At the scalar-relativistic Hartree-Fock level, the phosphorus–xenon neutral-atom pair in isolation (lowest electronic state found, relative to the separate atoms) (remark: not checked against measurements) shows an interaction energy (2 Å apart) of 5.682 eV, an interaction energy (2.2 Å apart) of 3.745 eV, an interaction energy (2.4 Å apart) of 2.901 eV, an interaction energy (2.6 Å apart) of 1.936 eV, an interaction energy (2.8 Å apart) of 1.186 eV and an interaction energy (3 Å apart) of 0.717 eV.
According to r2SCAN-D4//ωB97X-D3(BJ), the gas-phase ion-pair formation e⁻ + WCl5(PMe3) → WCl4(PMe3)⁺ + Cl⁻ + e⁻ (remark: not checked against measurements) has a thermochemical threshold energy at 0 K of 6.45 eV.
According to scalar-relativistic PBE0, the technetium–tantalum neutral-atom pair in isolation (lowest electronic state found, relative to the separate atoms) (remark: not checked against measurements; lacks spin-orbit coupling, which matters here) has an interaction energy (1.8 Å apart) of -3.703 eV and an interaction energy (2 Å apart) of -4.550 eV.
At the optB88-vdW//r2SCAN+rVV10 level, the reaction O-H* + MoO2Cl2 → O-MoO2Cl* + HCl at a full inhibitor layer of butylphosphonic acid (bound by BuPO3H2 + OH* → PC4H10O3* + H2O; 4.5 per nm²), less one molecule per cell, on hydroxylated monoclinic ZrO2(-111), with 4.5 bridging OH per nm² (1.33 nm² cell) (remark: not checked against measurements; the reference layer relaxed to a lower form) shows a reaction energy (from the separated reactants to the separated products) of 0.43 eV.
At the LC-ωPBE-D3(BJ)/SMD//B3LYP-D4 with no outer waters level, the aqueous equilibrium [Co(H2O)6]²⁺ + C2H4NO2⁻ ⇌ [Co(C2H4NO2)(H2O)4]⁺ + 2 H2O (ligand, in any protonation state: acetohydroxamate) (remark: the same calculation in ωB97M-V/SMD missed its lab check; the method's mean absolute error on like measurements is 8.8 log units) shows a log10 of the binding constant at 25 °C of 16.8.
According to r2SCAN+rVV10, a free-standing HfO₂ slab (parent phase: polar orthorhombic Pca21, orientation: (111), cation layers: 2) (polar axis c, bare) (remark: not checked against measurements) has a spacing between cation layers 1 and 2 (counted from the polarization's positive face) of 2.925 Å.
At the r2SCAN meta-GGA level, a free-standing (111) slab, 2.28 nm thick, of Mo [Im-3m] (25 atomic layers) (remark: not checked against measurements) shows an excess energy over the bulk crystal (0 K) of 0.277 eV/atom and an excess energy per nominal surface area (0 K) of 3.22 J/m².
According to r2SCAN+rVV10//rev-vdW-DF2, the reaction Rh(acac)(cod)* → Rh(acac)* + cod* on Rh(111) precovered with 2.5 CH3 per nm² (1.57 nm² cell, acac: acetylacetonate, cod: 1,5-cyclooctadiene) (remark: the same calculation in rev-vdW-DF2 missed its lab check on clean surfaces' barriers; the layer rearranges into a higher form than its reference, and a lower one may exist; the search may have missed a lower arrangement of the layer; DFT didn't follow the whole path; the slab's lower magnetic state isn't used) has an activation barrier from the adsorbed reactant of 1.70 eV.
At the transition-state theory on optB88-vdW//r2SCAN+rVV10 level, the reaction MoCl5 → MoCl4* + Cl* at a full inhibitor layer of 3-hexyne (bound by hexyne → C6H9* + ½ H2; 2.7 per nm²), less one molecule per cell, on clean copper (111) surface (1.48 nm² cell, gas at 10 Pa) (remark: not checked against measurements; an unconfirmed saddle; the inhibitors move aside, over an unknown barrier; with estimated vibrations) shows a Arrhenius activation energy of the reaction from the adsorbed state (400 °C) of 0.23 eV, a log10 of the rate constant of the reaction from the adsorbed state in s⁻¹ (400 °C) of 11.5, a log10 of the reverse rate constant in s⁻¹ (400 °C) of 12.5 and a log10 of the forward rate per site in s⁻¹, ignoring the reverse reaction (400 °C) of 4.1.
At the DD-PBE0 level, a substitutional fluorine impurity (F_O) in amorphous In-Ga-Zn-O of composition In:Ga:Zn = 1:4:1 (at an O site originally bonded to Ga at 1.85 Å, Ga at 1.90 Å, Ga at 2.13 Å, Zn at 2.20 Å, Fermi level at the conduction band minimum, against ½F2 and ½O2) (remark: a learned potential made the glass; not checked against measurements; one site in one model) shows a formation energy (charge +1) of -0.02 eV and a formation energy (charge -1) of 0.37 eV.
At the B2GP-PLYP-D3(BJ)//ωB97X-D3(BJ) level, ScCl₂(NCO) → ScCl(NCO) + Cl (gas phase) (remark: not checked against measurements) shows a bond dissociation energy at 0 K of 5.40 eV.
At the binary-encounter-Bethe (BEB) theory on Hartree-Fock orbitals with an ωB97M-V threshold level, gaseous IrCl3(NH2) (name: amidotrichloroiridium) (remark: not checked against measurements; Hartree-Fock's electronic state may differ from DFT's) shows a total electron-impact ionization cross section at 70 eV of 16.2 Å², a total electron-impact ionization cross section at 100 eV of 15.8 Å², a total electron-impact ionization cross section at 200 eV of 12.6 Å², a total electron-impact ionization cross section at 500 eV of 7.43 Å² and a total electron-impact ionization cross section at 1000 eV of 4.51 Å².
According to DFT (PBEsol), La-doped tetragonal (P42/nmc) Hf₀.₇₅Zr₀.₂₅O₂ with La on 6.25% of cation sites and compensating vacancies on 1.56% of O sites (stress-free, one quasi-random Hf23Zr7La2O63 cell) (remark: not checked against measurements; the tetragonal cell is distorted, and is tetragonal only on average) has a shortest edge of the pseudocubic cell of 5.110 Å, a middle edge of the pseudocubic cell of 5.117 Å and a longest edge of the pseudocubic cell of 5.151 Å.
According to HSE06-D3(BJ)//r2SCAN+rVV10, the reaction SiH3* → SiH2* + H* (decomposition of an adsorbed fragment; the group's H moves to a surface Si atom that is three or more bonds from its site, and its Si atom bonds to a surface Si atom that is two bonds from its site) at the two atoms of one dimer (Si-SiH3 and Si-H) on Si(001)-2×1 surface with a single subsurface P atom beneath the reactive site, otherwise clean (2.36 nm² cell) (remark: r2SCAN+rVV10 missed its lab check on barriers; a bare dimer is flat rather than buckled in some state; a lower path may exist; its electronic state is in doubt) has an activation barrier of 0.99 eV and a reverse barrier of 1.83 eV.
At the HSE06+rVV10 on r2SCAN+rVV10 geometries level, Zn single atom + V_Se(top) + V_Se(bottom), same column, in free-standing 1H-MoSe₂ monolayer (remark: not checked against measurements; assumes that the spin changes freely) shows a barrier to pass through the sheet from where it lands of 1.83 eV.
According to RPBE//rev-vdW-DF2, CHCHNH adsorbed on the Si-terminated NiSi₂(111) surface (remark: the same calculation in rev-vdW-DF2 missed its lab check) has a formation energy (against CH4(g), NH3(g) and H2(g)) of 2.82 eV.
According to HSE06 hybrid DFT, an N dangling bond (backed by three Ga) near the interface of HfO2 on GaN(0001) (1.3 Å into the GaN from interface 2, the N face, (000-1), of GaN against HfO2) (remark: one site in one model; a metastable level; the defect moves or rebonds away from this site; this method failed its lab check on Si and SiC; includes rebonding) has a mass-weighted displacement ΔQ between the charge states (+1/0) of 8.6 amu^½ Å.
According to r2SCAN meta-GGA, an In atom (bonded to 6 O; 3.04 Å from the defect) at an O vacancy holding two H (charge +2; as one H on metal and a hydroxyl; the missing O was bonded to 3 In and 1 Zn; nearest metals In at 2.1 Å, In at 2.1 Å, In at 2.6 Å, Zn at 2.7 Å and In at 3.6 Å) in a-InGaZnO (In:Ga:Zn = 5:1:3) (remark: such values missed their lab check, which had only other elements; a learned potential made the glass; includes a lasting rearrangement of the glass) has a quadrupole coupling C_Q of ¹¹⁵In of -231 MHz and a field-gradient asymmetry η of 0.52.
At the LAK on r2SCAN geometries level, a Ga atom (bonded to 4 O; to 5 O without the defect; 2.85 Å from the defect) at an O vacancy holding two H (charge +2; as one H on metal and a hydroxyl; the missing O was bonded to 2 In and 1 Ga; nearest metals Ga at 1.8 Å, In at 2.3 Å, In at 2.4 Å, Ga at 3.2 Å and In at 3.4 Å) in amorphous InGaZnO4 of low density (5.24 g/cm³) (remark: such values missed their lab check; a learned potential made the glass) shows a quadrupole coupling C_Q of ⁷¹Ga of 27.4 MHz.
At the PBE0-D3(BJ)/SMD//B3LYP-D4 level, the aqueous oxidation of the Si-H bond of Si(SiH3)2F-H (a cluster model of silicon) by H2O2 with HF (3 further explicit waters, etchant at 1 mol/L, its parts already together, one-step oxidation) (remark: this method missed its lab check; the change with temperature is unreliable) shows a log10 of the Eyring rate per bond in s⁻¹ (80 °C, 1 mol/L of preassociated etchant) of -2.0.
According to transition-state theory on optB88-vdW//r2SCAN+rVV10, the reaction HfCp(NMe2)3 → C11H22HfN3* + H* (by C-H scission; HfCp(NMe2)3 = (cyclopentadienyl)tris(dimethylamido)hafnium) at a full inhibitor layer of methanesulfonic acid (bound by MeSO3H → CH3SO3* + ½ H2; 5.7 per nm²) on clean ruthenium (0001) surface (1.57 nm² cell, gas at 10 Pa) (remark: not checked against measurements; a higher saddle may lie on the way; a product has no bond to the surface, and might desorb; an inhibitor lifts off the surface, over an unknown barrier; assumes that the H is carried off; includes a rearrangement of the surface; the inhibitors move aside, over an unknown barrier; with estimated vibrations) has a log10 of the net rate per site in s⁻¹, ignoring competing reactions (150 °C) of -7.3, a log10 of the net rate per site in s⁻¹, ignoring competing reactions (250 °C) of -7.2 and a log10 of the net rate per site in s⁻¹, ignoring competing reactions (350 °C) of -7.1.
According to CCSD(T)//PBE0-D3(BJ), the gas-phase reaction VF4 → VF3 + F (remark: the program warned about an electronic state) has a bond dissociation enthalpy at 298 K of 471.9 kJ/mol.
According to scalar-relativistic PBE0, an isolated pair of neutral Ge and Se atoms (lowest electronic state found, relative to the separate atoms) (remark: not checked against measurements) has an interaction energy (1.2 Å apart) of 45.48 eV, an interaction energy (1.3 Å apart) of 27.79 eV, an interaction energy (1.4 Å apart) of 15.93 eV, an interaction energy (1.5 Å apart) of 7.966 eV, an interaction energy (1.6 Å apart) of 2.684 eV and an interaction energy (1.8 Å apart) of -2.890 eV.
According to r2SCAN with half a core hole, an O atom (neighbours Zn at 1.94 Å (which has 4 O), Zn at 1.95 Å (4 O), Zn at 2.01 Å (4 O), Zn at 2.02 Å (3 O); 2.6 Å from the defect) at an O vacancy (charge 0; the missing O was bonded to 1 In and 3 Zn; nearest metals Zn at 1.5 Å, Zn at 1.7 Å, In at 1.9 Å, Zn at 2.5 Å and Zn at 3.6 Å) in a-InGaZnO (In:Ga:Zn = 1:1:4) (remark: such values missed their lab check; a learned potential made the glass) has a shift of the onset of the O K-edge absorption (relative to the same atom without the defect) of -0.14 eV and a shift of the centroid of the O K-edge absorption (relative to the same atom without the defect) of -0.29 eV.